DFT results

According to HISS, Pb6Se5Te (010) [C2/m] (19.6 Å slab) has a calculated smallest direct gap of 0.848 eV.
At the PET-MAD-S 1.6 (machine-learned potential) level, the (010) surface of RbHgF2Br [P21/m] (4.8 Å film) shows a surface energy per unit area of 0.19 J/m2.